Formula & Space group & Case & Method & Remark & Result & lab value \\
\hline
BeCd2S2Se & Imm2 & - & PET-OMAD-S (machine-learned potential) & - & ΔE$_{f}$ -0.66 eV per atom & - \\
AlAs$_{2}$B$_{2}$Sb & Imm2 & constrained to the GaB$_{2}$As$_{2}$Sb lattice & LDA & - & density of states N(E) averaged over approximately E$_{F}$ ± 0.2 eV 0.103 states/eV per atom & - \\
MgSn5 & P-62m & - & r2SCAN & - & density of states N(E) averaged over approximately E$_{F}$ ± 0.2 eV 0.476 states/eV per atom & - \\
ILaN$_{2}$Zr & P2$_{1}$/m & at 2 GPa & HSE06 & - & average volume per atom 22.8 Å³ per atom & - \\
S$_{2}$Se$_{2}$SnW & R3m & - & rVV10 & - & density of states N(E) averaged over approximately E$_{F}$ ± 0.2 eV 0.309 states/eV per atom & - \\
Na3SeO4H & P-43m & - & r2SCAN+D4 & - & lowest zone-centre optic mode frequency (negative when imaginary) 129.5 cm-1; direction-averaged optical dielectric constant 2.735; directionally averaged long-wavelength refractive index 1.654; optical anisotropy Δn (n$_{e}$ − n$_{o}$) 0.000 & - \\
stannite Cu2HgSiTe4 & I-42m & - & PET-OMAD-S (machine-learned potential) & without LO-TO splitting & highest phonon wavenumber at q = 0 (without LO–TO splitting) 344 cm-1 & - \\
4H-SiC & P63mc & +1.5% biaxial strain in the (10-10) plane & MN12-SX & - & calculated minimum direct band gap 4.376 eV & unstrained SiC (3C, F-43m): smallest direct gap 6.0 eV (298 K) \\
GaPSc$_{2}$ & R$\bar{3}$m & - & PBEsol & - & elastic constant C$_{13}$ 60.35 GPa; elastic constant C$_{33}$ 105.9 GPa; elastic constant C$_{44}$ 54.64 GPa; isotropically averaged Drude plasma energy 4.196 eV; ab-plane unscreened plasma frequency 4.529 eV; free-carrier plasma energy in the c direction 3.434 eV & - \\
NbNi$_{5}$ & P$\bar{6}$2m & - & PBEsol & - & calculated band gap E$_{g}$ 0.00 eV & - \\
WAs2 & C2/m & +2% uniaxial strain along [010] & r2SCAN & - & longest center-to-vertex distance in the W coordination polyhedron 3.416 Å; average transverse strain -0.448 % & - \\
GeSi11C2 & R3m & -2.4% uniaxial strain along [0001], other dimensions held & PBEsol & - & density of states N(E) averaged over approximately E$_{F}$ ± 0.4 eV 0.122 states/eV per atom; total energy per atom referenced to zero strain 7.921 meV per atom; uniaxial stress σ (positive in tension) -6.219 GPa & - \\
HfZrTi2S8 & P3m1 & - & rev-vdW-DF2 & doubtful: it includes the strain energy of another functional's geometry & ΔE$_{f}$ -1.58 eV per atom & - \\
As$_{3}$Ga$_{3}$InN & Pmm2 & - & r2SCAN & - & lowest zone-centre optic mode frequency (negative when imaginary) 49.21 cm-1 & - \\
LuSnTi & P4/nmm & - & MACE-MPA-0 (machine-learned potential) & - & elastic constant C$_{44}$ 28.39 GPa; Voigt-Reuss-Hill Poisson ratio ν$_{VRH}$ 0.285; longitudinal wave speed c$_{L}$ in a polycrystal 3.869 km/s; v$_{t}$ (polycrystal) 2.122 km/s; Debye temperature Θ$_{D}$ from the average sound velocity 248.8 K & - \\
Mg4MnSe2Te3 & Imm2 & - & PBEsol & not the ground state & ΔE$_{f}$ -0.78 eV per atom & - \\
Ru$_{2}$Ti$_{3}$Zn & P4/mmm & - & PBEsol & - & bulk modulus B 187 GPa & - \\
B2Al3N3P2 & R3m & - & PBEsol & without LO-TO splitting & highest phonon wavenumber at q = 0 (without LO–TO splitting) 917 cm-1 & - \\
La$_{6}$OSTe$_{4}$ & C2/m & at 2 GPa & PET-MAD-S 1.6 (machine-learned potential) & without LO-TO splitting & highest phonon wavenumber at q = 0 (without LO–TO splitting) 258 cm-1 & - \\
InGaAl2N4 & C2/m & - & r2SCAN & - & calculated band gap E$_{g}$ 2.68 eV & - \\
AlB$_{6}$Zr$_{2}$ & R$\bar{3}$m & - & PBEsol & - & longitudinal wave speed c$_{L}$ in a polycrystal 9.636 km/s; v$_{t}$ (polycrystal) 6.069 km/s; Debye temperature Θ$_{D}$ from the average sound velocity 934.2 K & - \\
TiVW2N2 & Imm2 & - & HSE06 & - & calculated band gap E$_{g}$ 0.00 eV & - \\
Ni$_{6}$SnTa & P4/mmm & - & PBEsol & without LO-TO splitting & highest phonon wavenumber at q = 0 (without LO–TO splitting) 262 cm-1 & - \\
HfNb2TiN2 & Pm & - & vdW-DF-cx & - & density of states N(E) averaged over approximately E$_{F}$ ± 0.2 eV 0.435 states/eV per atom & - \\
AlLa$_{3}$ & Pm$\bar{3}$m & - & mBEEF & - & ΔE$_{f}$ -0.21 eV per atom & - \\
VHfS3Se & P3m1 & - & PBEsol+DMFT & - & largest lasting magnetic moment of any d shell in the paramagnetic regime 0.898 μB; maximum instantaneous local moment of a d shell 1.949 μB; effective mass enhancement 1.854 & - \\
Cu$_{2}$GeS$_{2}$Se & Imm2 & -1% isotropic strain within the (001) plane & r2SCAN & doubtful: the gap is so narrow that the bands may be crossed or inverted & calculated band gap E$_{g}$ 0.02 eV & - \\
FeHf$_{2}$Mn$_{3}$ & R$\bar{3}$m & uniaxially strained by +2% along [0001] & OFR2 & - & density of states N(E) averaged over approximately E$_{F}$ ± 0.2 eV 0.774 states/eV per atom; spin polarization around the Fermi energy 16.14 %; largest on-site spin moment 1.748 μB & - \\
CHf$_{4}$N$_{3}$ & Pm$\bar{3}$m & - & r2SCAN & - & density of states N(E) averaged over approximately E$_{F}$ ± 0.2 eV 0.262 states/eV per atom & - \\
Cl$_{6}$CsLaNa$_{2}$ & R3 & - & PBEsol & without LO-TO splitting & highest phonon wavenumber at q = 0 (without LO–TO splitting) 246 cm-1 & - \\
TaNi2Si2 & I4/mmm & - & r2SCAN & - & bulk modulus B 219 GPa & - \\
AgAl$_{5}$ & C2/m & - & r2SCAN & - & average volume per atom 16.2 Å³ per atom & - \\